Compound, Symmetry, Case, Functional, Result
triclinic BiSb3P4Se4, P1, keeping the BiSb3P4S4 lattice, MACE-MPA-0+D3(BJ) (machine-learned potential), Hill-averaged shear modulus G_H 15.29 GPa; E_Hill 39.24 GPa; Poisson's ratio (Voigt–Reuss–Hill average) 0.283
tetragonal Y4Rh3Pt, P4/mmm, -, PET-MAD-S 1.6 (machine-learned potential), volume 20.2 A^3/atom
tetragonal Cs2HfClBr5, I4mm, -, PET-MAD-S 1.6 (machine-learned potential), "elastic stiffness c44 7.96 GPa; Poisson's ratio (Voigt–Reuss–Hill average) 0.273; speed of sound (longitudinal, polycrystalline) 2.081 km/s; S-wave velocity of the polycrystalline material 1.162 km/s; Debye characteristic temperature from elastic data 117.2 K"
In2TeSe, P3m1, P3m1 order with 17% unlike pairs, rev-vdW-DF2, enthalpy of formation -0.37 eV atom⁻¹